DFT results

Q: What does BLYP give for the (110) surface of ZnNbSc₂ in #123 (film thickness 4.3 Å)?
A: The calculated energy gap is 0.00 eV.

Q: What does HSE06 give for the (11-20) surface of BaSrRhGe in R3m (4.3 Å film)?
A: The calculated energy gap is 0.00 eV.

Q: What does HSE06 give for wurtzite BiIn?
A: The calculated energy gap is 0.00 eV.

Q: What does HSE06 give for Bi₂Au₂O₂SeS in #74?
A: The calculated energy gap is 0.26 eV.

Q: What does HISS give for the (110) surface of NbRuNiAl in F-43m (10.7 Å film)?
A: The calculated energy gap is 0.00 eV.

Q: What does HSE06 give for In₃NP₂ in #44?
A: The calculated energy gap is 0.24 eV.

Q: What does HSE12 give for the (100) surface of Ta2NiGe in P21/m (9.6 Å film)?
A: The calculated energy gap is 0.00 eV.

Task: estimate the HSE06 result for Cu₅Ni in #38.
Answer: calculated energy gap 0.00 eV